amorphous InGaZnO4 (cooled at 3 K/ps), O atom (bonded to 3 Ga; 3.73 Å from the defect) at interstitial H (charge -1; as a hydroxyl; nearest metals Ga at 2.4 Å, Zn at 2.5 Å, Ga at 2.5 Å, Zn at 2.7 Å and Zn at 2.8 Å); HSE06 on r2SCAN geometries (remark: such values missed their lab check; a learned potential made the glass; it may ionize in a larger cell; metals trap two of the electrons, and in HSE06 such forms are almost never as stable as charge +1; includes a lasting rearrangement of the glass); quadrupole coupling C_Q of ¹⁷O 5.45 MHz